First-principles data

compound & symmetry & system & experiment & method & remark & γ$_{surf}$ [J m-2] \\
\hline
MoRe & R-3m & (10-10) surface, 4.8 Å film & - & PET-OMat-S (machine-learned potential) & - & 2.72 \\
ordered Cd$_{0.5}$Hg$_{0.5}$Se (11$\bar{2}$0) & #156 & film thickness 6.5 Å & - & PBE & doubtful: it includes the strain energy of another functional's geometry & 0.17 \\
Au & Fm-3m & (111) surface, 14.5 Å film & Au (Fm-3m): mean surface energy = 1.4 J/m² (solid-vapor) & PBE & - & 0.72 \\
vacancy-ordered double perovskite Cs2TeCl6 & Fm-3m & (111) surface, 12.1 Å film & - & PBEsol+D3 & doubtful: it includes the strain energy of another functional's geometry & 0.17 \\
AgCu$_2$ (11$\bar{2}$0) & #164 & film thickness 5.4 Å & - & EAM (force field) & - & 1.36 \\
C14 W$_2$Ni$_3$Si (10$\bar{1}$0) & - & film thickness 4.1 Å & - & r2SCAN & doubtful: it includes the strain energy of another functional's geometry & 3.10 \\
CuPt-type In$_{0.5}$Al$_{0.5}$P (11$\bar{2}$0) & - & film thickness 8.0 Å & - & PBEsol & - & 0.78 \\
Sn$_4$PbS$_3$Te$_2$ (11$\bar{2}$0) & #160 & film thickness 4.3 Å & - & PW91 & doubtful: it includes the strain energy of another functional's geometry & 0.20 \\
Si$_2$CGe (11$\bar{2}$0) & #160 & film thickness 6.7 Å & - & SevenNet-l3i5 (machine-learned potential) & - & 0.76 \\
hexagonal La$_2$O$_3$ (0001) & - & film thickness 12.4 Å & - & revPBE & doubtful: it includes the strain energy of another functional's geometry & 0.49 \\
AuCuSn$_2$ (11$\bar{2}$0) & #164 & film thickness 4.2 Å & - & PET-MAD-S 1.6 (machine-learned potential) & - & 0.76 \\
NaInF$_4$ (11$\bar{2}$0) & #166 & film thickness 7.8 Å & - & LDA & doubtful: it includes the strain energy of another functional's geometry & 0.47 \\
ordered Zr$_{0.5}$Ti$_{0.5}$O$_2$ (100) & #119 & film thickness 9.7 Å & - & PBE & doubtful: it includes the strain energy of another functional's geometry & 0.69 \\
rock-salt CdO (001) & - & film thickness 11.6 Å & CdO (Fm-3m): mean surface energy = 0.5 J/m² (rough surface enthalpy from heat of dissolution of powder, heat of solution calorimetry) & PW91 & doubtful: it includes the strain energy of another functional's geometry & 0.56 \\
WMo2Si6 & C222 & (001) surface, 13.2 Å film & - & revPBE & doubtful: it includes the strain energy of another functional's geometry & 1.88 \\
FeCoB$_2$ (010) & #11 & film thickness 6.0 Å & - & PBE & - & 3.03 \\
In2AlN3 & Cmc21 & (100) surface, 5.1 Å film & - & PET-OMat-S (machine-learned potential) & - & 1.49 \\
TaC (11$\bar{2}$0) & #194 & film thickness 5.6 Å & TaC (phase not stated): mean surface energy = 1.29 J/m² (1373 K) & PET-MAD-S 1.6 (machine-learned potential) & - & 2.70 \\
CsCl-type CoFe (110) & - & film thickness 16.1 Å & - & r2SCAN & doubtful: it includes the strain energy of another functional's geometry & 2.68 \\
In$_2$GaAsSb$_2$ (11$\bar{2}$0) & #156 & film thickness 8.8 Å & - & PET-OMat-S (machine-learned potential) & - & 0.38 \\
YAg$_2$ (100) & #139 & film thickness 5.4 Å & - & PET-OMat-S (machine-learned potential) & - & 1.18 \\
rock-salt HfN & Fm-3m & (001) surface, 13.6 Å film & - & r²SCAN+D3(BJ)-ATM & - & 1.84 \\
ordered CdS$_{0.5}$Se$_{0.5}$ (110) & #123 & film thickness 8.2 Å & - & LDA & - & 0.43 \\
ordered Mg$_{0.25}$Cd$_{0.75}$Te (11$\bar{2}$0) & #160 & film thickness 4.6 Å & - & r2SCAN & doubtful: it includes the strain energy of another functional's geometry & 0.25 \\